DFT results

Formula & Case & Method & Remark & Nearest-neighbour Si_ads–Co_surf distance [angstrom] & Nearest-neighbour H_ads–Co_surf distance [angstrom] & Nearest-neighbour Cl_ads–Co_surf distance [angstrom] & Length of the longest Si-H bond within the adsorbed species [angstrom] & Internal Si-Cl bond length of the adsorbate [angstrom] \\
\hline
SiH$_{3}$Cl on Co/Si-terminated CoSi(100) with 3.4 preadsorbed CO per nm² & in-plane cell area 1.17 nm² & rev-vdW-DF2 & it may split as it lands & 2.24 & 1.53 & 2.34 & 1.87 & 2.29 \\